Calculated properties

Y3RhC4 [Immm] by r²SCAN -> plasma frequency 3.35 eV, rms Fermi velocity 3.76 ×10⁵ m/s, resistivity times mean free path 17.8 ×10⁻¹⁶ Ω m², lowest plasma frequency 1.67 eV, highest plasma frequency 3.97 eV, resistivity times mean free path along best axis 11.7 ×10⁻¹⁶ Ω m²